rev-vdW-DF2 gives BiS2 (space group C2/m, No. 12) (+0.8% uniaxial strain along [001]) a mh* (harmonic average over directions) of 0.316 m0, a ΔE vs. the undeformed cell of 0.164 meV/atom and a σ (uniaxial, tension positive) of 0.345 GPa.
PBEsol gives CsBrF6 (space group R-3m, No. 166) (-1.5% uniaxial strain along [0001]) (remark: doubtful) a mh* (harmonic average over directions) of 6.446 m0.
mBJ gives WIn6O12 (space group R-3, No. 148) (+3.6% shear strain between [1-100] and [0001]) (remark: doubtful) a mh* (harmonic average over directions) of 2.496 m0.
r2SCAN predicts that WHfMn2O8 (space group Cmmm, No. 65) has a mh* (harmonic average over directions) of 0.665 m0 and a largest atomic spin magnetic moment of 3.725 μB.
r2SCAN+rVV10 gives Na2Li2MgZnTe4 (space group Cm) (+2.4% uniaxial strain along [010]) a mh* (harmonic average over directions) of 0.574 m0, a ΔE vs. the undeformed cell of 2.154 meV/atom and a σ (uniaxial, tension positive) of 1.068 GPa.
GLLB-SC gives Si3GeC2 (space group Cmc21) (+1% uniaxial strain along [100], other dimensions held) a mh* (harmonic average over directions) of 0.750 m0.
r2SCAN predicts that Na2H4InO4I (space group P4/nmm, No. 129) has a mh* (harmonic average over directions) of 1.321 m0.
r2SCAN+rVV10 predicts that Ga2In2P3As (space group Pm, No. 6) (+1.5% biaxial strain in the (001) plane) has a mh* (harmonic average over directions) of 0.165 m0, a ΔE vs. the undeformed cell of 4.889 meV/atom and an average in-plane normal stress (+ tensile, − compressive) of 2.214 GPa.
HSE06 predicts that β-quartz GeO2 (remark: doubtful) has a mh* (harmonic average over directions) of 3.440 m0.
rev-vdW-DF2 gives C2F4 (space group P21/c) (at 2 GPa) (remark: doubtful) a mh* (harmonic average over directions) of 3.931 m0.
PBEsol gives Li5CoSeO2 (space group P4/mmm) (remark: doubtful) a mh* (harmonic average over directions) of 3.163 m0.
LDA gives AgBC4N4 (space group P-43m) (+1.6% uniaxial strain along [001]) (remark: doubtful) a mh* (harmonic average over directions) of 5.411 m0.
vdW-DF2 predicts that Sc2SrO4 (space group C2/m, No. 12) (remark: doubtful) has a mh* (harmonic average over directions) of 3.189 m0.
HSE06 predicts that SrO (space group Pm-3m) (at 10 GPa) (remark: doubtful) has a mh* (harmonic average over directions) of 0.694 m0.
HLE16 gives Ga2B2N3As (space group Imm2, No. 44) a mh* (harmonic average over directions) of 0.741 m0.
r2SCAN predicts that SnNa2BrI3 (space group I4mm, No. 107) has a mh* (harmonic average over directions) of 0.142 m0.
r2SCAN gives UY6O12 (space group R-3, No. 148) (remark: doubtful) a mh* (harmonic average over directions) of 2.358 m0.
PBEsol gives AlCsS2 (space group C2/c, No. 15) (on the lattice of CsAlSe2) (remark: doubtful) a mh* (harmonic average over directions) of 2.629 m0.
PBEsol predicts that AuAg3O6 (space group P1, No. 1) has a mh* (harmonic average over directions) of 2.586 m0.
HSE06 gives CuPtF6 (space group P-1) (remark: doubtful) a mh* (harmonic average over directions) of 4.817 m0.
PBEsol predicts that SnMgH6 (space group R-3, No. 148) has a mh* (harmonic average over directions) of 1.062 m0, a Voigt–Reuss–Hill shear modulus of 24.30 GPa, a Young's modulus E in the Hill approximation of 54.10 GPa, a C11 of 49.52 GPa and a C12 of -1.40 GPa.
PBEsol gives Mg2SrF6 (space group C2/m, No. 12) (remark: doubtful) a mh* (harmonic average over directions) of 4.273 m0.
PBEsol gives wurtzite-kesterite ZnCu2SiS4 (-1% uniaxial strain along [100]) a mh* (harmonic average over directions) of 0.672 m0, a ΔE vs. the undeformed cell of 0.870 meV/atom and a σ (uniaxial, tension positive) of -1.508 GPa.
r2SCAN gives MgHgZn2Te4 (space group Aem2) a mh* (harmonic average over directions) of 0.261 m0 and an E − E(I-42m ordering) of -3.159 meV/atom.